Calculated properties

compound, symmetry, system, functional, EA [eV]
CsO(010), Immm, thickness t = 9.5 Å, r2SCAN, 0.8